Computed values

When MgZnCl4 [C2/m] is calculated with LDA, the calculated minimum direct band gap is 4.215 eV.
When a 2D form of 3R-moly disulfide [R3m] (1 ML) is calculated with HSE06@PBE, the calculated minimum direct band gap is 2.304 eV.
When PbSe [Cmcm] is calculated with LDA (VWN), the calculated minimum direct band gap is 0.650 eV. Measurements on PbSe (rocksalt, Fm-3m) find a smallest direct gap of 0.29 eV (300 K).
We ran PBEsol on a (100)-oriented surface of YNbO4 (yttrium orthoniobate) [P2_1] (slab thickness = 15.3 Å) and found that its calculated minimum direct band gap is 2.668 eV. In experiments on bulk YNbO4 (C2/c), the optical gap is 4.3 eV (luminescence excitation spectrum).
We ran PBEsol on the (11-20) surface of Al2NP [R3m] (6.9 Å film) and found that its calculated minimum direct band gap is 1.333 eV.
When the (001) surface of SnGeSi [C2/m] (5.3 Å film, hydrogen-capped) is calculated with PBEsol, the calculated minimum direct band gap is 1.376 eV.
When Ge2Si3(001) surface [C2/m] (H-terminated 10.6 Å slab) is calculated with HSE06@PBE, the calculated minimum direct band gap is 1.950 eV.
When LaAgO2 [P6_3/mmc] is calculated with HSEsol, the calculated minimum direct band gap is 4.252 eV.
When a 2D form of InSbSeTe2 [R3m] (2L) is calculated with r2SCAN+D3(BJ), the calculated minimum direct band gap is 0.934 eV.
When Ga5P4Sb(100) surface [I-4m2] (slab thickness = 7.9 Å) is calculated with LDA, the calculated minimum direct band gap is 0.722 eV.
When SnPtS2Se2 [C2/m] is calculated with LDA (remark: doubtful: the gap is so narrow that the bands may be crossed or inverted), the calculated minimum direct band gap is 0.862 eV.
We ran PBE0 on rutile magnesium difluoride(110) surface [P4_2/mnm] (slab thickness = 13.1 Å) and found that its calculated minimum direct band gap is 8.982 eV. Experiment gives bulk MgF2 (P42/mnm) a band gap of 12.0 eV.